Relaxed structures from a DFT study of these cases:
- an O vacancy with 2 N in place of 2 O beside it near the interface of orthorhombic Hf0.5Zr0.5O2(100) on amorphous SiO2
- an O vacancy near the interface of orthorhombic Hf0.5Zr0.5O2(100) on amorphous SiO2

They can include metastable forms and reference structures, such as a clean host or a free molecule. Learned potentials proposed many of the starting structures, and made any amorphous part.

A periodic cell (Hf25N2O171Si37Zr25, charge +3, net moment 1 μB), relaxed in HSE06:
260
Lattice="11.3069 0 0 0.0483 11.343 0 0 0 25.8547" pbc="T T T"
O 9.653 7.96 0.007
O 11.171 10.236 0.037
O 6.712 1.045 0.163
O 2.848 5.974 0.151
O 4.923 7.629 0.236
O 9.279 1.858 0.272
O 0.297 6.741 0.322
O 7.233 8.819 0.265
O 4.867 4.098 0.4
O 2.42 10.891 0.368
Zr 2.4 1.795 0.92
Zr 9.088 4.089 0.916
Hf 1.062 4.924 0.875
Hf 3.526 9.255 1.018
Zr 11.262 8.567 1.171
Hf 5.897 2.752 1.341
Zr 4.62 5.811 1.262
Zr 6.799 10.67 1.251
Hf 10.439 0.572 1.404
Hf 8.2 7.372 1.39
O 4.222 1.591 1.789
O 10.883 3.697 1.827
O 8.759 10.713 1.753
O 6.554 6.183 1.872
O 1.825 8.439 1.886
O 0.899 1.073 2.445
O 7.666 3.311 2.419
O 1.998 3.388 2.427
O 5.314 10.082 2.421
O 8.858 5.591 2.592
O 9.882 7.911 2.552
O 6.463 1.008 2.737
O 3.205 5.579 2.653
O 4.124 7.925 2.678
O 11.008 10.205 2.679
O 5.275 4.014 3.004
O 0.688 6.139 2.951
O 7.466 8.647 2.989
O 2.995 10.74 3.038
O 9.771 1.608 3.091
Zr 4.575 0.492 3.587
Zr 0.235 2.828 3.569
Zr 7.027 5.099 3.617
Zr 2.378 7.304 3.578
Zr 9.232 9.68 3.683
Hf 7.934 1.797 3.982
Hf 3.405 4.06 3.977
Hf 10.278 6.287 3.985
Hf 5.62 8.578 3.955
Hf 1.234 10.864 3.953
O 3.492 1.973 4.478
O 10.328 4.232 4.517
O 5.821 6.521 4.495
O 1.25 8.784 4.523
O 8.09 11.092 4.541
O 0.499 1.266 5.016
O 7.29 3.545 5.049
O 5.046 10.333 5.049
O 2.741 5.8 5.107
O 9.555 8.084 5.053
O 1.657 3.54 5.217
O 8.448 5.819 5.239
O 6.174 1.282 5.334
O 3.956 8.06 5.321
O 10.688 10.364 5.258
O 9.159 2.022 5.742
O 4.679 4.257 5.7
O 0.16 6.529 5.721
O 6.952 8.822 5.701
O 2.458 11.075 5.72
Zr 2.291 1.78 6.231
Zr 9.102 4.071 6.242
Zr 4.575 6.306 6.244
Zr 0.04 8.621 6.225
Zr 6.846 10.876 6.256
Hf 10.337 0.615 6.559
Hf 5.868 2.875 6.611
Hf 1.344 5.128 6.596
Hf 8.109 7.425 6.571
Hf 3.64 9.673 6.605
O 4.113 1.801 7.212
O 10.918 4.003 7.168
O 6.411 6.271 7.157
O 1.886 8.579 7.16
O 8.651 10.847 7.194
O 0.783 1.141 7.58
O 7.625 3.449 7.713
O 3.113 5.66 7.668
O 9.857 7.969 7.652
O 5.397 10.245 7.7
O 11.004 10.205 7.825
O 1.954 3.393 7.909
O 8.786 5.699 7.875
O 6.497 1.186 7.974
O 4.227 8.009 7.982
O 0.728 6.304 8.348
O 3.044 10.867 8.337
O 9.749 1.779 8.404
O 5.271 4.017 8.384
O 7.494 8.582 8.39
Zr 2.406 7.451 8.82
Zr 4.713 0.653 8.897
Zr 0.126 2.909 8.883
Zr 6.986 5.21 8.864
Zr 9.198 9.742 8.876
Hf 1.174 10.904 9.073
Hf 3.445 4.023 9.202
Hf 10.184 6.474 9.192
Hf 7.923 1.92 9.314
Hf 5.689 8.732 9.307
O 5.767 6.631 9.767
O 1.281 8.833 9.763
O 3.549 2.01 9.945
O 10.411 4.446 9.886
O 8.231 11.267 9.964
O 0.593 1.293 10.1
O 2.764 5.812 10.216
O 9.604 8.168 10.261
O 5.04 10.494 10.335
O 7.341 3.715 10.409
O 10.704 10.432 10.383
O 8.395 5.993 10.452
O 6.212 1.475 10.635
O 1.638 3.575 10.579
O 3.969 8.194 10.75
O 2.247 11.038 10.926
O 4.677 4.278 10.995
O 9.238 2.258 11.102
O 0.166 6.649 11.107
O 6.955 8.968 11.06
Zr 4.527 6.286 11.319
Zr 2.184 1.642 11.433
Zr 9.093 4.296 11.479
Zr 0.079 8.752 11.459
Hf 10.054 0.496 11.699
Hf 1.351 5.227 11.696
Zr 6.799 11.009 11.686
Hf 8.11 7.539 11.927
Hf 3.516 9.868 11.921
Hf 6.007 3.025 12.073
O 6.185 6.298 12.425
O 0.334 1.629 12.6
O 10.994 4.212 12.623
N 1.831 8.802 12.606
O 8.482 11.235 12.596
O 9.744 8.309 12.824
O 3.448 0.774 12.868
O 2.85 6.107 12.857
O 8.8 5.779 12.989
O 10.92 10.403 13.013
O 6.056 1.245 13.116
O 5.21 10.318 13.12
O 7.662 3.669 13.211
O 1.946 3.487 13.29
O 4.544 3.356 13.439
Si 0.35 2.987 13.453
O 7.224 8.074 13.73
N 2.42 9.333 13.683
Si 4.791 0.451 13.771
Si 6.197 6.904 13.981
Si 10.183 9.343 14.02
Si 8.082 4.944 14.21
Si 3.267 3.54 14.365
O 4.658 7.193 14.367
Si 3.245 6.407 14.455
O 6.758 5.652 14.832
O 0.078 8.578 14.779
O 11.096 2.752 14.884
O 3.274 4.955 15.119
Si 1.627 8.749 15.143
O 9.079 9.638 15.141
O 2.219 7.259 15.314
O 4.662 0.631 15.373
O 2.861 2.397 15.416
O 9.098 4.868 15.443
O 0.334 0.342 15.952
Si 11.05 1.816 16.212
Si 4.061 1.813 16.359
O 9.493 7.347 16.435
O 5.054 3.097 16.486
O 1.729 9.592 16.505
O 9.494 1.634 16.564
Si 9.168 8.936 16.631
Si 9.5 5.765 16.77
Si 0.519 10.522 17.096
O 10.898 5.112 17.249
O 0.538 2.657 17.327
O 7.469 3.062 17.299
O 10.446 9.682 17.317
O 7.761 9.129 17.43
Si 6.004 3.546 17.733
O 3.597 1.389 17.841
Si 8.681 2.176 17.854
O 8.538 5.522 18.009
O 6.029 5.119 18.135
Si 11.101 3.803 18.206
O 0.893 11.276 18.466
O 8.09 0.926 18.665
O 9.714 3.104 18.697
Si 7.056 8.886 18.905
O 5.511 2.685 18.999
Si 7.289 5.776 18.972
O 5.445 9.013 19.178
Si 4.194 1.813 19.322
O 7.305 7.345 19.268
O 0.694 4.2 19.45
O 1.261 6.815 19.69
O 7.775 9.942 19.89
Si 0.325 10.874 19.939
Si 8.46 0.033 19.959
O 0.55 9.296 19.991
O 10.082 11.187 20.015
O 4.627 0.481 20.092
O 3.262 2.64 20.366
O 7.445 5.022 20.381
Si 1.17 5.372 20.421
O 3.064 8.658 20.39
Si 1.529 8.167 20.544
Si 4.664 8.747 20.599
O 2.646 5.08 20.968
O 0.997 0.337 21.117
O 5.087 4.28 21.205
O 8.043 0.852 21.259
Si 3.569 3.86 21.425
O 5.178 7.407 21.351
Si 4.666 0.127 21.678
Si 6.588 4.572 21.675
O 0.173 5.478 21.694
O 5.035 9.901 21.676
O 1.033 7.916 22.071
O 7.252 3.223 22.24
O 3.261 0.395 22.376
Si 7.249 1.627 22.392
Si 1.683 0.586 22.541
O 5.753 1.028 22.458
O 6.493 5.727 22.812
Si 0.423 6.609 22.825
Si 5.46 6.974 22.884
O 3.361 3.602 23.018
O 1.369 2.061 23.137
O 4.088 6.64 23.665
O 10.373 6.762 23.683
O 1.222 10.864 23.666
O 8.052 1.352 23.779
O 6.163 8.169 23.754
O 1.584 6.208 23.864
Si 2.481 2.788 24.099
Si 2.815 6.91 24.649
O 3.281 1.693 24.968
O 2.648 8.435 25.168
Si 5.863 8.643 25.243
Si 1.119 11.062 25.243
Si 7.903 1.874 25.264
Si 10.157 6.419 25.259
O 1.839 3.532 25.457
O 10.645 4.764 25.497
O 7.418 3.375 25.639
O 5.192 10.069 25.639
O 0.568 1.183 25.776
O 8.617 5.872 25.832

A periodic cell (Hf25N2O171Si37Zr25, charge +2), relaxed in HSE06:
260
Lattice="11.3069 0 0 0.0483 11.343 0 0 0 25.8547" pbc="T T T"
O 9.652 7.958 0.011
O 11.169 10.23 0.038
O 6.706 1.041 0.168
O 2.848 5.97 0.171
O 4.922 7.622 0.247
O 9.276 1.856 0.276
O 0.296 6.74 0.33
O 7.232 8.818 0.265
O 4.869 4.102 0.4
O 2.417 10.887 0.376
Zr 2.39 1.794 0.936
Zr 9.083 4.088 0.924
Hf 1.058 4.924 0.896
Hf 3.524 9.257 1.038
Zr 11.259 8.566 1.181
Hf 5.889 2.751 1.346
Zr 4.618 5.805 1.284
Zr 6.796 10.666 1.261
Hf 10.433 0.57 1.411
Hf 8.197 7.371 1.395
O 8.755 10.714 1.75
O 4.214 1.593 1.791
O 10.877 3.688 1.829
O 6.555 6.183 1.876
O 1.821 8.434 1.887
O 0.894 1.069 2.448
O 7.658 3.308 2.42
O 1.988 3.387 2.432
O 5.302 10.076 2.418
O 8.854 5.588 2.591
O 9.876 7.908 2.556
O 6.452 1.004 2.739
O 3.195 5.574 2.665
O 4.116 7.917 2.683
O 10.998 10.204 2.681
O 5.267 4.021 2.999
O 0.681 6.131 2.95
O 7.459 8.652 2.982
O 2.987 10.734 3.032
O 9.763 1.605 3.093
Zr 4.566 0.49 3.597
Zr 0.225 2.825 3.583
Zr 7.025 5.098 3.627
Zr 2.372 7.301 3.594
Zr 9.227 9.676 3.695
Hf 7.924 1.793 3.99
Hf 3.397 4.058 3.993
Hf 10.272 6.284 3.994
Hf 5.615 8.576 3.961
Hf 1.226 10.859 3.959
O 3.482 1.972 4.472
O 10.316 4.228 4.513
O 5.817 6.52 4.492
O 1.234 8.779 4.514
O 8.081 11.09 4.532
O 0.487 1.262 5.015
O 7.279 3.544 5.049
O 5.036 10.331 5.043
O 2.729 5.798 5.115
O 9.546 8.082 5.053
O 1.651 3.534 5.226
O 8.442 5.817 5.237
O 6.169 1.28 5.332
O 3.951 8.056 5.315
O 10.688 10.358 5.263
O 9.148 2.018 5.742
O 4.674 4.259 5.697
O 0.151 6.524 5.718
O 6.943 8.821 5.691
O 2.451 11.075 5.706
Zr 2.279 1.774 6.245
Zr 11.337 8.617 6.243
Zr 9.086 4.069 6.253
Zr 4.572 6.306 6.254
Zr 6.839 10.875 6.268
Hf 10.321 0.607 6.57
Hf 5.859 2.871 6.624
Hf 1.333 5.126 6.612
Hf 8.097 7.429 6.582
Hf 3.627 9.674 6.607
O 1.888 8.556 7.128
O 4.101 1.801 7.194
O 10.906 3.995 7.156
O 6.403 6.265 7.154
O 8.649 10.829 7.17
O 0.77 1.142 7.581
O 9.852 7.96 7.646
O 7.617 3.442 7.718
O 3.111 5.657 7.673
O 5.382 10.247 7.684
O 10.989 10.21 7.842
O 1.936 3.402 7.929
O 8.764 5.695 7.868
O 6.474 1.196 7.966
O 4.226 8.008 7.972
O 0.722 6.299 8.342
O 3.018 10.878 8.314
O 9.735 1.757 8.405
O 5.259 4.02 8.385
O 7.483 8.581 8.371
Zr 2.412 7.449 8.816
Zr 4.697 0.649 8.901
Zr 0.102 2.906 8.892
Zr 6.979 5.201 8.882
Zr 9.185 9.748 8.91
Hf 1.153 10.918 9.098
Hf 3.435 4.04 9.222
Hf 10.165 6.458 9.188
Hf 7.913 1.899 9.334
Hf 5.692 8.735 9.309
O 1.288 8.848 9.693
O 10.342 4.403 9.838
O 5.768 6.634 9.758
O 3.545 2.035 9.916
O 8.109 11.226 9.867
O 0.588 1.317 10.113
O 2.765 5.837 10.235
O 9.567 8.153 10.239
O 5.031 10.487 10.304
O 7.338 3.709 10.419
O 10.693 10.449 10.444
O 8.382 5.989 10.468
O 6.18 1.487 10.637
O 1.655 3.619 10.631
O 3.948 8.192 10.743
O 2.278 11.068 10.9
O 4.687 4.292 11.001
O 9.231 2.242 11.127
O 0.101 6.547 11.056
O 6.932 8.944 11.058
Zr 4.549 6.302 11.332
Zr 2.203 1.655 11.43
Zr 0.15 8.634 11.426
Zr 9.102 4.294 11.484
Zr 6.748 11 11.669
Hf 10.122 0.505 11.798
Hf 1.406 5.275 11.757
Hf 8.159 7.588 11.949
Hf 3.437 9.815 11.948
Hf 6.011 3.033 12.088
O 6.163 6.352 12.475
O 8.441 11.242 12.497
O 0.419 1.72 12.604
O 10.996 4.254 12.637
N 1.648 8.852 12.593
O 9.778 8.473 12.808
O 3.416 0.839 12.892
O 2.946 6.17 12.894
O 8.823 5.827 12.997
O 6.036 1.253 13.125
O 5.151 10.337 13.103
O 7.666 3.716 13.22
O 10.825 10.714 13.314
O 4.552 3.387 13.446
O 1.945 3.647 13.374
Si 0.382 3.056 13.484
O 7.262 8.124 13.736
N 2.484 9.22 13.67
Si 4.756 0.468 13.765
Si 6.221 6.971 14.022
Si 10.205 9.445 14.076
Si 8.104 4.991 14.215
Si 3.303 3.624 14.398
Si 3.3 6.491 14.506
O 4.716 7.278 14.501
O 0.088 8.636 14.811
O 11.109 2.754 14.899
O 6.806 5.716 14.86
Si 1.665 8.749 15.11
O 3.396 5.026 15.157
O 9.066 9.619 15.2
O 4.637 0.647 15.373
O 2.877 2.471 15.436
O 9.123 4.878 15.449
O 2.185 7.229 15.367
O 0.381 0.345 15.989
Si 11.075 1.807 16.219
Si 4.062 1.836 16.358
O 5.087 3.094 16.502
O 9.538 7.336 16.483
O 1.786 9.586 16.493
O 9.517 1.623 16.577
Si 9.213 8.925 16.67
Si 9.523 5.755 16.788
Si 0.58 10.5 17.099
O 0.555 2.642 17.348
O 7.494 3.054 17.324
O 10.912 5.088 17.275
O 10.497 9.675 17.347
O 7.812 9.109 17.49
O 3.598 1.411 17.843
Si 6.028 3.536 17.753
Si 8.702 2.156 17.866
O 8.558 5.511 18.029
Si 11.115 3.781 18.227
O 6.05 5.107 18.166
O 0.959 11.234 18.486
O 8.098 0.905 18.67
O 9.731 3.077 18.723
Si 7.091 8.869 18.947
O 5.528 2.672 19.016
Si 7.314 5.761 18.997
O 5.475 8.997 19.201
Si 4.199 1.811 19.324
O 7.33 7.327 19.321
O 0.703 4.179 19.476
O 1.26 6.8 19.706
O 7.794 9.935 19.94
Si 0.35 10.86 19.943
Si 8.484 0.026 19.97
O 0.545 9.279 20.036
O 10.108 11.192 20.001
O 4.615 0.468 20.089
O 3.276 2.638 20.378
O 7.468 5.001 20.406
Si 1.177 5.358 20.438
O 3.072 8.641 20.384
Si 1.538 8.151 20.559
Si 4.671 8.732 20.607
O 2.656 5.074 20.983
O 1.01 0.331 21.127
O 5.098 4.278 21.22
O 8.081 0.865 21.265
Si 3.58 3.855 21.44
O 5.175 7.394 21.368
Si 4.667 0.119 21.675
Si 6.599 4.564 21.694
O 0.183 5.463 21.714
O 5.027 9.891 21.683
O 1.064 7.893 22.092
O 7.255 3.215 22.267
O 3.272 0.4 22.387
O 5.77 1.012 22.441
Si 7.263 1.616 22.398
Si 1.692 0.586 22.551
O 6.501 5.722 22.828
Si 0.437 6.593 22.845
Si 5.46 6.963 22.901
O 3.37 3.595 23.031
O 1.375 2.062 23.143
O 4.091 6.622 23.681
O 10.382 6.759 23.691
O 1.229 10.863 23.674
O 8.052 1.334 23.79
O 6.157 8.165 23.763
O 1.591 6.189 23.887
Si 2.483 2.786 24.114
Si 2.82 6.902 24.669
O 3.278 1.688 24.979
O 2.653 8.43 25.172
Si 7.899 1.868 25.273
Si 10.157 6.417 25.268
Si 5.858 8.639 25.255
Si 1.118 11.059 25.252
O 1.838 3.531 25.469
O 10.644 4.763 25.507
O 7.416 3.37 25.639
O 5.187 10.065 25.643
O 0.563 1.181 25.779
O 8.615 5.87 25.832

A periodic cell (Hf25N2O171Si37Zr25, charge +1, net moment 1 μB), relaxed in HSE06:
260
Lattice="11.3069 0 0 0.0483 11.343 0 0 0 25.8547" pbc="T T T"
O 9.677 7.973 0.022
O 11.209 10.23 0.018
O 6.738 1.051 0.156
O 2.87 5.975 0.174
O 4.949 7.626 0.243
O 9.304 1.879 0.289
O 0.323 6.753 0.336
O 7.258 8.824 0.264
O 4.891 4.116 0.409
O 2.441 10.899 0.355
Zr 2.41 1.802 0.929
Zr 9.106 4.108 0.944
Hf 1.081 4.931 0.903
Hf 3.554 9.283 1.054
Zr 11.291 8.581 1.188
Zr 4.644 5.822 1.298
Zr 6.828 10.679 1.262
Hf 10.464 0.579 1.409
Hf 5.913 2.766 1.354
Hf 8.223 7.387 1.411
O 8.787 10.724 1.741
O 4.239 1.6 1.774
O 10.9 3.708 1.837
O 6.58 6.197 1.892
O 1.851 8.45 1.894
O 0.924 1.08 2.434
O 7.685 3.322 2.429
O 2.013 3.4 2.417
O 5.327 10.088 2.412
O 8.879 5.602 2.601
O 9.907 7.92 2.56
O 6.483 1.013 2.725
O 3.225 5.584 2.679
O 4.151 7.92 2.67
O 11.027 10.218 2.684
O 5.295 4.026 3.007
O 0.71 6.142 2.953
O 7.486 8.678 2.976
O 3.014 10.743 3.021
O 9.793 1.615 3.086
Zr 4.599 0.508 3.603
Zr 0.255 2.832 3.592
Zr 2.411 7.317 3.608
Zr 7.051 5.109 3.65
Zr 9.261 9.685 3.709
Hf 7.953 1.807 3.994
Hf 3.423 4.065 4.01
Hf 10.307 6.29 4.008
Hf 5.643 8.59 3.965
Hf 1.258 10.869 3.97
O 3.498 1.98 4.462
O 10.347 4.232 4.526
O 5.847 6.536 4.509
O 1.262 8.792 4.525
O 8.112 11.104 4.535
O 0.515 1.269 5.011
O 9.57 8.087 5.044
O 5.066 10.341 5.039
O 7.305 3.549 5.061
O 2.752 5.806 5.124
O 1.672 3.544 5.223
O 8.469 5.812 5.242
O 6.173 1.297 5.291
O 3.938 8.072 5.27
O 10.714 10.366 5.284
O 9.175 2.018 5.737
O 4.692 4.262 5.707
O 0.188 6.537 5.722
O 6.967 8.829 5.679
O 2.486 11.084 5.7
Zr 2.289 1.782 6.265
Zr 9.117 4.067 6.278
Zr 4.569 6.336 6.266
Zr 0.053 8.627 6.259
Zr 6.871 10.905 6.269
Hf 10.338 0.613 6.616
Hf 5.87 2.868 6.63
Hf 1.358 5.128 6.636
Hf 8.114 7.432 6.581
Hf 3.651 9.682 6.605
O 4.129 1.786 7.202
O 10.928 4.026 7.187
O 6.408 6.265 7.186
O 1.895 8.606 7.189
O 8.674 10.818 7.201
O 0.804 1.12 7.579
O 9.878 7.954 7.612
O 7.619 3.465 7.738
O 3.125 5.658 7.683
O 5.417 10.236 7.677
O 6.544 1.165 7.874
O 1.945 3.384 7.904
O 8.791 5.694 7.862
O 4.291 7.949 7.852
O 11.011 10.198 7.893
O 7.519 8.564 8.33
O 3.055 10.813 8.327
O 9.744 1.821 8.361
O 5.262 4.008 8.42
O 0.75 6.318 8.353
Zr 2.465 7.451 8.831
Zr 4.753 0.631 8.92
Zr 0.133 2.875 8.921
Zr 6.977 5.211 8.895
Zr 9.228 9.71 8.938
Hf 10.212 6.447 9.168
Hf 1.224 10.822 9.164
Hf 7.898 1.953 9.342
Hf 3.431 3.957 9.264
Hf 5.702 8.721 9.255
O 3.494 1.938 9.903
O 10.464 4.474 9.916
O 5.874 6.682 9.926
O 1.277 8.778 9.866
O 8.387 0.002 10.003
O 0.563 1.212 10.08
O 2.702 5.782 10.226
O 9.649 8.11 10.178
O 5.013 10.399 10.304
O 6.191 1.312 10.383
O 8.405 5.958 10.387
O 3.793 8.16 10.396
O 7.258 3.726 10.485
O 10.757 10.34 10.508
O 1.601 3.506 10.566
O 7.075 9.123 10.863
O 9.243 2.303 11.043
O 4.504 4.209 11.046
O 2.336 10.959 10.989
O 0.203 6.708 11.28
Zr 4.412 6.352 11.357
Zr 2.15 1.557 11.456
Zr 9.057 4.31 11.495
Zr 6.725 11.1 11.614
Hf 9.939 0.473 11.669
Hf 1.314 5.169 11.712
Hf 8.101 7.578 11.739
Zr 0.23 8.768 11.65
Hf 3.636 9.541 11.99
Hf 5.875 3.521 12.391
O 8.3 0 12.628
O 0.225 1.612 12.556
O 10.923 4.205 12.608
O 5.892 5.626 12.616
O 9.548 8.583 12.615
N 4.677 7.862 12.842
O 8.855 5.935 12.893
O 2.771 5.98 12.912
O 3.317 1.09 13.033
O 5.946 1.533 12.969
N 1.926 9.033 12.99
O 5.113 10.589 13.049
O 10.802 10.562 13.158
O 1.845 3.394 13.267
O 7.779 3.822 13.32
O 6.969 7.928 13.313
Si 0.245 2.953 13.414
Si 4.739 0.728 13.712
O 4.421 3.546 13.764
Si 5.853 6.84 13.852
Si 9.973 9.423 13.947
Si 8.167 5.199 14.199
Si 3.003 3.524 14.486
O 11.146 8.431 14.492
Si 3.064 6.266 14.56
Si 1.437 8.74 14.615
O 6.936 5.981 14.837
O 11.004 2.831 14.87
O 4.596 6.544 14.895
O 2.103 7.377 15.143
O 8.895 9.602 15.116
O 2.607 4.879 15.241
O 4.76 0.823 15.343
O 9.223 5.035 15.407
O 2.736 2.338 15.539
O 0.254 0.488 15.909
O 1.592 9.718 15.925
Si 10.949 1.924 16.203
Si 4.044 1.878 16.383
O 9.521 7.433 16.539
O 9.399 1.732 16.58
O 4.913 3.246 16.578
Si 9.139 8.996 16.623
Si 9.507 5.849 16.791
Si 0.552 10.549 16.86
O 10.458 9.772 17.171
O 7.381 3.145 17.306
O 0.438 2.717 17.354
O 10.872 5.204 17.369
O 7.772 9.213 17.482
Si 5.93 3.653 17.772
O 3.662 1.363 17.869
Si 8.595 2.27 17.87
O 8.463 5.563 17.96
O 5.967 5.213 18.219
Si 11.037 3.858 18.259
O 1.069 11.092 18.306
O 8.028 1.018 18.708
O 9.627 3.186 18.732
O 5.512 2.751 19.042
Si 7.279 5.84 18.986
Si 7.104 8.945 18.959
O 5.492 9.054 19.238
Si 4.236 1.816 19.339
O 7.367 7.404 19.328
O 0.653 4.18 19.514
O 1.267 6.801 19.71
Si 0.416 10.856 19.788
O 10.186 11.295 19.783
Si 8.552 0.099 19.93
O 7.856 10.005 19.927
O 0.522 9.273 19.985
O 4.704 0.491 20.104
O 3.282 2.618 20.391
O 7.455 5.061 20.387
Si 1.175 5.362 20.447
O 3.068 8.662 20.383
Si 1.528 8.168 20.542
Si 4.669 8.751 20.624
O 1.082 0.291 21.018
O 2.664 5.064 20.955
O 5.101 4.275 21.245
O 8.238 0.871 21.297
Si 3.581 3.849 21.438
O 5.176 7.405 21.371
Si 4.718 0.135 21.686
Si 6.611 4.576 21.675
O 0.203 5.484 21.736
O 5.018 9.897 21.714
O 1.047 7.93 22.076
O 7.297 3.221 22.204
O 3.309 0.447 22.362
O 5.866 0.987 22.434
Si 7.348 1.626 22.382
Si 1.713 0.584 22.478
O 6.519 5.727 22.819
Si 0.451 6.629 22.852
Si 5.478 6.969 22.903
O 3.35 3.607 23.027
O 1.371 2.056 23.079
O 1.256 10.881 23.63
O 4.114 6.626 23.687
O 10.399 6.782 23.703
O 8.113 1.388 23.792
O 6.181 8.169 23.762
O 1.616 6.235 23.881
Si 2.456 2.78 24.091
Si 2.849 6.919 24.682
O 3.26 1.685 24.949
O 2.686 8.447 25.179
Si 1.147 11.069 25.219
Si 7.931 1.892 25.282
Si 10.179 6.433 25.281
Si 5.883 8.646 25.257
O 1.831 3.535 25.448
O 10.664 4.78 25.512
O 5.215 10.074 25.64
O 7.438 3.39 25.65
O 0.582 1.184 25.756
O 8.637 5.886 25.842
